Calculated properties

A15 AuTa3
functional: OFR2
density of states N(E) averaged over approximately EF ± 0.2 eV: 1.458 states/eV per atom

PSe5Zr4 (C2/m, No. 12), +0.8% isotropic strain within the (001) plane
functional: GFN1-xTB (tight binding)
density of states N(E) averaged over approximately EF ± 0.2 eV: 3.675 states/eV per atom
E_strain: 0.827 meV/atom
mean in-plane normal stress in the tension-positive convention: 0.419 GPa

Al4PtRh3 (Im-3m, No. 229), at the lattice parameters of PtNi3Al4
functional: PBEsol+SOC
density of states N(E) averaged over approximately EF ± 0.2 eV: 0.503 states/eV per atom

Pt2Sc3Zr (P4/mmm, No. 123)
functional: GGA-PBEsol
density of states N(E) averaged over approximately EF ± 0.2 eV: 0.824 states/eV per atom
Voigt–Reuss–Hill shear modulus: 47.01 GPa
modulus of elasticity (Hill average): 123.5 GPa
elastic stiffness constant C11: 173.2 GPa
elastic stiffness constant C12: 98.02 GPa
elastic stiffness constant C13: 83.47 GPa

LaPtRhSi2 (P4/nmm, No. 129)
functional: GGA-PBEsol
density of states N(E) averaged over approximately EF ± 0.2 eV: 0.414 states/eV per atom
Voigt–Reuss–Hill shear modulus: 74.54 GPa
modulus of elasticity (Hill average): 193.4 GPa
elastic stiffness constant C11: 257.8 GPa
elastic stiffness constant C12: 102.0 GPa
elastic stiffness constant C13: 121.0 GPa

BaGdS2 (R-3m, No. 166)
functional: DFT-LDA
density of states N(E) averaged over approximately EF ± 0.2 eV: 1.353 states/eV per atom
average Fermi velocity: 1.646 10⁵ m/s
DOS spin polarization near EF: -77.11 %
largest local magnetic moment (spin contribution): 6.767 Bohr magnetons

AgSb2Te4 (P3m1, No. 156)
functional: HSE
density of states N(E) averaged over approximately EF ± 0.2 eV: 0.365 states/eV per atom

CuNiSiSr (P63mc, No. 186), +1.6% uniaxial deformation along [11-20]
functional: r2SCAN+rVV10
density of states N(E) averaged over approximately EF ± 0.2 eV: 0.419 states/eV per atom

Nb2Pd3Ag (P4mm)
functional: HSE03
density of states N(E) averaged over approximately EF ± 0.2 eV: 0.456 states/eV per atom

Al8Cu (I4/mmm, No. 139), at the lattice parameters of NbAl8
functional: GGA-PBEsol
density of states N(E) averaged over approximately EF ± 0.2 eV: 0.347 states/eV per atom

ε-Co3N, magnetic moments reversed on every other (0001) plane
functional: DFT-LDA
density of states N(E) averaged over approximately EF ± 0.2 eV: 1.478 states/eV per atom
largest local magnetic moment (spin contribution): 0.794 Bohr magnetons

Re2S2SeTe, sheet
functional: r²SCAN
density of states N(E) averaged over approximately EF ± 0.2 eV: 0.320 states/eV per atom

AuBa4Pt2Zn (P-6m2, No. 187)
functional: r2SCAN+rVV10
remark: doubtful: the average over energy may be far from the value at the Fermi level itself, and can even change the other way
density of states N(E) averaged over approximately EF ± 0.2 eV: 0.692 states/eV per atom

SnPd2SbBi2 (Cm)
functional: BEEF-vdW
remark: doubtful
density of states N(E) averaged over approximately EF ± 0.2 eV: 0.523 states/eV per atom

H6PbZn (R-3m, No. 166)
functional: TASK
density of states N(E) averaged over approximately EF ± 0.2 eV: 0.171 states/eV per atom

Co5MoNiTa (P4/mmm, No. 123)
functional: r2SCAN+rVV10
density of states N(E) averaged over approximately EF ± 0.2 eV: 0.364 states/eV per atom
DOS spin polarization near EF: -44.71 %
largest local magnetic moment (spin contribution): 0.600 Bohr magnetons